Calculated properties

1. Na2SiB3 (R-3m): HSE calculated least direct gap 1.74 eV
2. MnHfAs (P4/nmm): r²SCAN net magnetic moment 0.8 μB/atom
3. dwornikite (NiSO4·H2O): r2SCAN+U+rVV10 density 3.41 g/cm³, energy above competing phases -41 meV/atom; vs lab value: density 3.357 g/cm³ (monoclinic, 293 K, X-ray density, powder X-ray diffraction)
4. V2BaOF6 (Cc): r²SCAN formation energy -3.5 eV/atom
5. MoO2Cl2 (C2/m): GGA-PBE density 2.70 g/cm³, cohesive energy 4.59 eV/atom; vs lab value: MoO2Cl2 (phase not stated): density 3.31 g/cm³ (290 K)
6. HfSeS (R-3m): r²SCAN density 6.25 g/cm³, energy above competing phases 5 meV/atom, cohesive energy 5.62 eV/atom
7. InGaSe2 (R3m): GW (G₀W₀@r2SCAN) calculated band gap 1.6 eV
8. CuLuSe2 (P2_1/c), compare: mixture: PBEsol against the same mixture energy in PBEsol above the mixture of its competing phases 20 meV per atom